DFT results

1. Mn2InB2 in Cmmm, (100) surface, 4.3 Å film: DFT (PBE) (remark: doubtful) DOS within ~0.2 eV of EF 1.436 states/eV per atom
2. In5PAsSb3 in R3m: MACE-MPA-0 (machine-learned potential) bulk modulus 45 GPa
3. PdNiSi2(0 1 0) in No. 59, slab thickness = 9.9 Å: PET-OMat-S (machine-learned potential) E_surf 1.23 J/m2
4. FeCo3(1 1 0) in No. 123, slab thickness = 7.1 Å: DFT (PBE) avg. NN distance rNN 2.457 Å, slab thickness between the outermost nuclei 5.383 Å, min. internuclear distance 2.433 Å
5. Sn2PbSi5 in No. 8, point defect P_Pb, 1 of 4 replaced: DFT (PBE) lattice parameter a 8.242 Å, cell length b 8.327 Å, lattice constant c 5.960 Å, average bond length at the dopant site (4 nearest neighbors) 2.443 Å, ΔV/V (per-atom volumes) -2.800 %
6. HfWCGe in No. 160, point defect O_C, 1 of 7 replaced: DFT (PBEsol) substitution energy E_sub -1.01 eV
7. Au2S (gold(I) sulfide) in No. 224, point defect P_S, 1 of 8 replaced: DFT (PBE) lattice parameter a 5.332 Å, average bond length at the dopant site (4 nearest neighbors) 2.285 Å, ΔV/V (per-atom volumes) 0.407 %
8. PbMnCl2I2 in No. 10: DFT (PBE) average electron effective mass 1.53 m0
9. PdNiGe2 in No. 31: DFT (PBEsol) lattice parameter a 3.519 Å, cell length b 5.537 Å, lattice constant c 5.978 Å, calculated density 8.851 g/cm³, avg. NN distance rNN 2.405 Å, min. internuclear distance 2.397 Å
10. Ge3Si3N8 in R-3m, neutral Ge-on-Si antisite (4-fold site), 28-atom cell: DFT (PBE) computed widest gap in the density of states around EF 1.848 eV, computed energy of the lowest unoccupied state relative to the highest occupied state 1.848 eV
11. PtNi2Al3 in Cmmm, (010) surface, 18.5 Å film: DFT (PBEsol) E_surf 1.78 J/m2
12. WSi2 (tungsten disilicide) in No. 71, point defect Al_Si, 1-in-18 doping, with -0.5% equibiaxial strain parallel to (100): DFT (PBEsol) (remark: doubtful) DOS within ~0.4 eV of EF 0.162 states/eV per atom
13. PdZnAl4 in No. 97, point defect Cd_Zn, 1 of 4 replaced: DFT (PBE) substitution energy E_sub 0.96 eV
14. HgTe (mercury telluride) in No. 216: DFT (PBEsol) lattice parameter a 6.526 Å; vs observed: a = 6.45 Å (cF8)
15. Cu in Fm-3m, (111) surface, 16.8 Å film: DFT (r2SCAN) work function Φ 4.79 eV; vs observed: work function = 4.86 eV (single crystal, (111) face, photoelectric)
16. SrCu2Sb2 in No. 129: MACE-MPA-0 (machine-learned potential) ΔHf -0.44 eV/atom
17. FePS3 (iron phosphorus trisulfide), 2D form: vdW-DF2 (remark: doubtful) work function Φ 5.59 eV
18. Cd4As2S(11-20) in No. 156, slab thickness = 11.1 Å: DFT (PBE) (remark: doubtful: it includes the strain energy of another functional's geometry) E_surf 0.19 J/m2
19. Ti3CuAl2 in P2/m: DFT (PBE) lattice parameter a 4.822 Å, cell length b 2.859 Å, lattice constant c 6.778 Å, calculated density 4.640 g/cm³, avg. NN distance rNN 2.709 Å, β (conventional cell) 91.10 deg
20. cubic magnesium germanide, point defect Al_Ge, 1 of 8 replaced: DFT (r2SCAN) lattice parameter a 6.390 Å, average bond length at the dopant site (8 nearest neighbors) 2.779 Å, ΔV/V (per-atom volumes) 1.750 %
21. GaAlPSb(11-20) in No. 156, slab thickness = 8.3 Å: PET-OMAD-S (machine-learned potential) E_surf 0.48 J/m2
22. rock-salt PbTe in Fm-3m: PBE0@PBE computed minimum direct energy gap 1.737 eV; vs observed: smallest direct gap = 0.32 eV (rocksalt, 300 K)
23. GaBNSb(11-20) in No. 156, slab thickness = 3.4 Å: PET-MAD-S 1.6 (machine-learned potential) E_surf 0.07 J/m2
24. ordered NiGe0.5Si0.5 in No. 26: DFT (PBEsol) lattice parameter a 3.424 Å, cell length b 5.626 Å, lattice constant c 5.178 Å, calculated density 7.261 g/cm³, avg. NN distance rNN 2.292 Å, min. internuclear distance 2.268 Å